Calculated properties

With SevenNet-0 (machine-learned potential), we obtain for a neutral C interstitial in δ-MoN (P63mc) (32-atom cell, N-rich) a formation energy of 3.51 eV.
Calculations on the neutral Cd vacancy in PbCdI4 (No. 166) (24-atom cell, from the pure elements) with PBE+D3 yield a formation energy of 3.30 eV.
Calculations on a neutral interstitial Li atom in hexagonal WMoSe$_4$ (P$\bar{6}$m2, hexagonal) (24-atom supercell, referenced to the pure elements) with rVV10 yield a formation energy of -0.24 eV.
Calculations on neutral Si on the Mo site in cubic MoCoSi (F$\bar{4}$3m, cubic) (24-atom supercell, referenced to the pure elements) with PBEsol (remark: doubtful: it includes the strain energy of another functional's geometry) yield a formation energy of -1.44 eV.